Computed values

Fe$_2$BiSbO$_6$ in R3 by r2SCAN+U -> modulus of rigidity 31 GPa, tensile modulus 82 GPa
Cd3Sb2O8 in I41/a by r2SCAN -> modulus of rigidity 52 GPa, tensile modulus 141 GPa
Al$_3$CuSb$_2$Te$_2$ in P$\bar{4}$m2 by r2SCAN -> modulus of rigidity 29 GPa, tensile modulus 75 GPa
MgV2B6 in P6/mmm by r2SCAN -> modulus of rigidity 201 GPa, tensile modulus 465 GPa
Ca2Y3Bi4Hf3O8 in Amm2 by PBEsol -> modulus of rigidity 33 GPa, tensile modulus 86 GPa
MgPb$_3$Se$_2$S$_2$ in I4/mmm by r2SCAN -> modulus of rigidity 31 GPa, tensile modulus 79 GPa
ZnCuSe$_2$ in P3m1 by r2SCAN -> modulus of rigidity 19 GPa, tensile modulus 52 GPa
Hf$_2$BiLaO$_7$ in Cc by r2SCAN -> modulus of rigidity 76 GPa, tensile modulus 187 GPa
2H-SnS2 in P-3m1 by r2SCAN -> modulus of rigidity 17 GPa, tensile modulus 42 GPa
Lu$_2$Ca$_3$Si$_3$O$_{12}$ in Ia$\bar{3}$d by r2SCAN -> modulus of rigidity 68 GPa, tensile modulus 175 GPa
AlGe$_2$ in Pmma by r2SCAN -> modulus of rigidity 46 GPa, tensile modulus 114 GPa
Sc$_6$N$_7$ in P$\bar{3}$m1 by r2SCAN -> modulus of rigidity 145 GPa, tensile modulus 351 GPa